| Formula | Space group | Case | Theory | Result |
|---|---|---|---|---|
| Y4Se3O2 | C2/m | - | HSE12 | mean density of states in a window of roughly ±0.4 eV centred on E_F 0.241 states/eV per atom |
| Ga4PAs2Sb | P-42m | neutral O interstitial, 32-atom cell | DD-r2SCANH | calculated largest spacing between adjacent energy levels near the Fermi level 1.014 eV; calculated energy gap between occupied and unoccupied states 1.014 eV |